Simulation summary

transition-state theory on rev-vdW-DF2//r2SCAN+rVV10 (no better than guessing on published processes) predicts that the initial uptake of (2,4-dimethylpentadienyl)(ethylcyclopentadienyl)ruthenium with no inhibitor on bare Pt(111) surface relative to amorphous SiO₂ with 4.1 OH nm⁻² (precursor at 10 Pa) (remark: this method missed its lab check on sticking probabilities; first steps on ideal surfaces, not a film's selectivity; one patch of a glass that a learned potential made; the limits are for a further step that takes 1 s or no time; the slab has a lower form; this approach missed its lab check on selectivity; uptake on Pt(111) may be too high; uptake on SiO2 is rough) has a lower estimate of log10 of the relative uptake rate, Pt(111) vs. SiO₂, at T = 150 °C of 0.1 and an upper end of the range of log10(rate on Pt(111) / rate on SiO₂) for uptake at 150 °C of 9.6.